DFT results

Si at the Σ27 (115)[1-10] symmetric tilt grain boundary in fcc Cu (one solute atom per 1.00 nm²) was studied in r²SCAN (remark: not checked against measurements), where its solute segregation energy at the fracture surface, lowest-energy site of both surfaces, relative to a substitutional site in bulk Cu (negative means attraction to the surface) equals -0.42 eV.